[DFT (PBEsol)] Si(111) surface with all other sites capped by H, band of the umbrella of SiH3 bonded to Si (2 modes per cell) at the reacting site after the step Si2H6(g) → SiH3* + SiH3* (at two neighbouring top atoms (bare Si and bare Si)), cell covering 1.2 square nanometres (remark: not checked against measurements; the product may have lower forms): infrared intensity (per cell, field normal to the surface) = 140 km/mol
[transition-state theory on rev-vdW-DF2//r²SCAN+rVV10] hydroxylated wurtzite ZnO(0001), OH_br density = 5.6 nm⁻² (br = bridging), reaction O-Sn(NMe2)3* + H2O → O-Sn(NMe2)2(OH)* + HNMe2 (co-reactant's ligand exchange; following O-H* + Sn(NMe2)4 → O-Sn(NMe2)3* + HNMe2; the grafted Sn is bonded to one O and one OH of the surface), cell cross-section 1.08 nm² parallel to the surface (remark: r2SCAN+rVV10 missed its lab check on barriers; a higher saddle may lie on the way; the barrier may be largely the molecule's release from another site; the polar slab has an unscreened field): log10 of the rate constant of crossing the barrier in s⁻¹ (from the adsorbed state, 400 °C) = 5.3
[LDA on rescaled PBEsol geometries] tungsten disilicide (WSi2), (4 3 -1) facet, C11b-type, unreconstructed (110) vicinal, most stable edge termination (PBEsol, chemical potentials at midpoint), lowest-coordinated atom Si (CN = 5), stoichiometric step (remark: not checked against measurements): surface energy = 2.70 J/m2
[LAK on r²SCAN geometries] amorphous InGaO_x (In/Ga = 2/1), O atom (bonded to 3 Ga; to 1 In and 2 Ga without the defect; 2.16 Å from the defect) at an O vacancy (charge 0; the missing O was bonded to 2 In and 2 Ga; nearest metals In at 1.8 Å, Ga at 1.8 Å, In at 2.1 Å, Ga at 2.3 Å and Ga at 3.7 Å) (remark: such values missed their lab check; a learned potential made the glass): quadrupole coupling C_Q of ¹⁷O = 5.12 MHz
[LAK on r²SCAN geometries] amorphous In-Ga-Zn-O (In:Ga:Zn = 2:1:1), In atom (bonded to 6 O; 2.52 Å from the defect) at interstitial H (charge +1; as a hydroxyl; nearest metals Zn at 2.5 Å, In at 2.5 Å, Ga at 2.7 Å, In at 2.7 Å and In at 2.9 Å) (remark: such values missed their lab check, which had only other elements; a learned potential made the glass; includes a lasting rearrangement of the glass; the sign means little, as η is near 1): quadrupole coupling C_Q of ¹¹⁵In = -197 MHz
[r²SCAN+rVV10] amorphous SiO2 with 4.1 OH per nm², gain peak (mostly the symmetric C-H stretch of CH3 bonded to O) in the infrared difference spectrum (after less before, reacting groups only, field normal to the surface, 20 cm-1 line width) of the step O-H* + Si(nPr)(OMe)3 → O-Si(OMe)3* + C3H8, 1.5 nm² cell (remark: not checked against measurements; one small patch, and a learned potential made the glass; the product may have lower forms): infrared intensity gained (per cell, as that of one line of the same height) = 17 km/mol
[r2SCAN meta-GGA] amorphous In-Ga-Zn-O (In:Ga:Zn = 3:2:1), O atom (bonded to 2 In and 1 Ga; 3.94 Å from the defect) at an O vacancy (charge 0; the missing O was bonded to 3 In; nearest metals In at 1.7 Å, In at 2.0 Å, In at 2.3 Å, Ga at 3.0 Å and Ga at 3.5 Å) (remark: such values missed their lab check; a learned potential made the glass): quadrupole coupling C_Q of ¹⁷O = 5.20 MHz, field-gradient asymmetry η = 0.31
[HISS] CuAu-I ordered InGaAs2 (space group P-4m2), Ru on Ga's site, net spin 0 μB at charge +1 and 1 μB at charge 0 (remark: this method missed its lab check): transition level above valence band (+1/0) = 0.43 eV, transition level below conduction band (+1/0) = 0.51 eV
[r²SCAN+rVV10] (CH3)2AlOCH(CH3)2 on clean Pd(111), molecular adsorption, coverage 0.95 nm⁻² (remark: partly dissociated, with a bond stretched by over 18%): shortest bond from adsorbate Al to surface Pd = 2.42 Å, shortest bond from adsorbate O to surface Pd = 2.22 Å, shortest bond from adsorbate C to surface Pd = 2.11 Å, largest change in Al-C bond length on adsorption = 0.411 Å, largest change in Al-O bond length on adsorption = 0.063 Å, largest change in C-H bond length on adsorption = 0.014 Å
[rev-vdW-DF2] the reaction TiCpCl3(g) + 3 Al(C2H5)3(g) → TiAl(s) + AlCp(g) + AlCl3(g) + 9 C2H4(g) + 9/2 H2(g) (remark: this method missed its lab check, putting depositions too far uphill): electronic reaction energy = 9.72 eV, reaction free energy with each gas at 1 bar (200 °C) = 1.28 eV, reaction free energy with each gas at 1 bar (300 °C) = -0.19 eV, reaction free energy with each gas at 1 bar (400 °C) = -1.65 eV
[harmonic transition-state theory on rev-vdW-DF2] the reaction Co(CH2CHCH2)(CO)3* + H* → Co(CO)3* + CH3CHCH2* on Si-terminated CoSi2(111) precovered with 8.1 H per nm², 1.49 nm² cell (remark: this method missed its lab check on clean surfaces' barriers; the layer has a lower arrangement that the search missed; the barrier may be far too high, as the path may not begin at the reactant's lowest pose; only an estimate, as no saddle converged; may be too fast, as any rise to the separated fragments isn't counted): log10 of the forward rate constant in s⁻¹ (200 °C, per site at unit coverages) = -5.5, log10 of the forward rate constant in s⁻¹ (300 °C, per site at unit coverages) = -2.2, log10 of the forward rate constant in s⁻¹ (400 °C, per site at unit coverages) = 0.1
[r²SCAN ΔSCF] beta-Ga2O3 (space group C2/m), Hg on Ga's site, charge -1, on the Ga site with 6 O at 1.94 to 2.07 Å, atom: Ga with 6 O at 1.90 to 2.06 Å, 3.1 Å from the defect (remark: such values missed their lab check, which had only other elements): core-level Ga 2p binding-energy shift (relative to the same site in the perfect crystal) = -0.52 eV, core-level Ga 2p binding-energy shift (relative to the mean over Ga's sites in the perfect crystal) = -0.56 eV, initial-state part of the Ga 2p shift (relative to the same site in the perfect crystal) = -0.50 eV, final-state (screening) part of the Ga 2p shift (relative to the same site in the perfect crystal) = -0.02 eV
[HISS] a P vacancy with added H near the interface of Al2O3 on In-terminated InP(001), 2.0 Å into the InP from interface 1, the upper cation-terminated (001) face of InP against Al2O3 (remark: one site in one model; one charge is only metastable; includes a wider rearrangement of the stack; its depth differs with its charge; the same calculation in HSE06 missed its lab check): transition level above valence band of InP (0/-1) = 1.71 eV, transition level above valence band of InP (-1/-2) = 1.93 eV
[HISS] interstitial H near the polar-face SiO2/4H-SiC interfaces, model 3, 2.3 Å into the 4H-SiC from interface 2, the C face, (000-1), of 4H-SiC against SiO2, bonded to 1 C at charge +1, bonded to 3 Si at charge -1 (remark: one site in one model; its depth differs with its charge; the same calculation in HSE06 missed its lab check): effective correlation energy U (charge 0) = -1.13 eV
[r2SCAN meta-GGA] Si dangling bond back-bonded to one Ge, one O and one Si near the interface of HfO2/SiO2 on Si0.5Ge0.5(001) pseudomorphically strained to Si, 0.7 Å into the Si0.5Ge0.5 from interface 1, the upper (001) face of Si0.5Ge0.5 against SiO2, total charge 0, reaction: Si-H → H in one of that atom's back bonds (remark: one path at one site in one model; the same calculation in HSE06 missed its lab check): forward barrier = 2.11 eV
[B3LYP-D4/C-PCM] second transition state in the aqueous cleavage of the Ge-Ge bond of Ge(GeH3)2(OH)-GeH3 (a cluster model of germanium) by water (helped by NH3), 3 further explicit waters, etchant at 1 mol/L, associative path; at this point: Ge-Ge breaks: Ge-Ge distance (bond to the leaving group) = 3.092 Å, magnitude of the imaginary frequency = 43 cm-1